DFT results

Crystal, Space group, Case, Method, Calculated energy band gap [eV]
NbPdSi, Pnma, -, HSE06, 0.0
CdHgOSe, Pca21, "(100) surface, 10.0 Å film", HSE06, 1.1